MgHgS2 (space group P-4m2) / DFT (PBEsol) / density 5.018 g cm⁻³ / average distance from each atom to its closest neighbor 2.472 Å / cell parameter a 4.113 Å / cell parameter along the c axis 5.654 Å / average nearest-neighbor distance at the 4-coordinate Mg site 2.447 Å